DFT results

tetragonal tungsten disilicide by SCAN => density of states N(E) averaged over approximately E_F ± 0.2 eV 0.070 states/eV per atom
MnFe in No. 123 by GGA-PBEsol (remark: doubtful) => density of states N(E) averaged over approximately E_F ± 0.2 eV 1.452 states/eV per atom, average band velocity magnitude at E_F 3.259 10⁵ m/s
Fe2CoNi in P4/mmm, +0.5% uniaxial strain along [001] by GGA-PBE => density of states N(E) averaged over approximately E_F ± 0.2 eV 1.141 states/eV per atom, average band velocity magnitude at E_F 2.393 10⁵ m/s, spin polarization P close to the Fermi level -75.01 %, largest on-site spin moment 2.659 μB
NiCoNb2Si2 in No. 166 by TPSS (remark: doubtful) => density of states N(E) averaged over approximately E_F ± 0.2 eV 0.500 states/eV per atom
TaHfBa2O6 in No. 123, -3.6% uniaxial deformation along [001], cell otherwise fixed by GGA-PBE (remark: doubtful: the k-mesh, or the interpolation on it, may be too coarse) => density of states N(E) averaged over approximately E_F ± 0.2 eV 0.188 states/eV per atom
Hf5CN4 in No. 12 by GGA-PBE => density of states N(E) averaged over approximately E_F ± 0.2 eV 0.280 states/eV per atom
NiRuSi4 in No. 123 by GGA-PBEsol => density of states N(E) averaged over approximately E_F ± 0.2 eV 0.354 states/eV per atom, polycrystalline shear modulus in the Voigt-Reuss-Hill approximation 48.73 GPa, polycrystalline Young's modulus (Hill) 133.4 GPa, elastic stiffness c11 223.0 GPa, elastic stiffness c12 120.6 GPa, elastic stiffness c13 155.2 GPa
CdMn4S5 in R-3m, -0.75% biaxial strain in the (0001) plane by GGA-PBEsol => density of states N(E) averaged over approximately E_F ± 0.2 eV 0.475 states/eV per atom, spin polarization P close to the Fermi level -16.63 %, largest on-site spin moment 3.866 μB, avg. in-plane stress (+ = tension) -0.844 GPa
Ta4VCN4 in Cm, +3% uniaxial strain along [001], other dimensions held by GGA-PBE => density of states N(E) averaged over approximately E_F ± 0.2 eV 0.406 states/eV per atom, total energy per atom referenced to zero strain 15.01 meV/atom, uniaxial stress (+ tensile, − compressive) 15.14 GPa
MoWN in No. 10, +1.5% shear, axes [010] and [100] by r²SCAN => density of states N(E) averaged over approximately E_F ± 0.2 eV 0.528 states/eV per atom, total energy per atom referenced to zero strain 0.936 meV/atom, tangential stress 1.569 GPa
TiCrN2 in No. 123 by GGA-PBE => density of states N(E) averaged over approximately E_F ± 0.2 eV 0.340 states/eV per atom, average band velocity magnitude at E_F 5.419 10⁵ m/s, spin polarization P close to the Fermi level -11.98 %, largest on-site spin moment 2.241 μB
Sn2Hf3Ca3C2 in No. 115 by WC => density of states N(E) averaged over approximately E_F ± 0.2 eV 0.535 states/eV per atom
Mo2TaNb in No. 123 by GGA-PBEsol => density of states N(E) averaged over approximately E_F ± 0.2 eV 0.587 states/eV per atom, average band velocity magnitude at E_F 7.380 10⁵ m/s, isotropically averaged Drude plasma energy 8.121 eV, basal-plane Drude plasma energy ħω_p 8.122 eV, unscreened plasma frequency along c 8.121 eV, orientation-averaged ρλ product 6.601 10⁻¹⁶ Ω m²
GaSb in R-3m, at 2 GPa by LDA => density of states N(E) averaged over approximately E_F ± 0.2 eV 0.492 states/eV per atom, average band velocity magnitude at E_F 13.46 10⁵ m/s
InAuNiZr2 in No. 65 by r²SCAN => density of states N(E) averaged over approximately E_F ± 0.2 eV 0.533 states/eV per atom
WTaSe2Te2 in No. 187, under 6 GPa pressure by MS2 => density of states N(E) averaged over approximately E_F ± 0.2 eV 0.494 states/eV per atom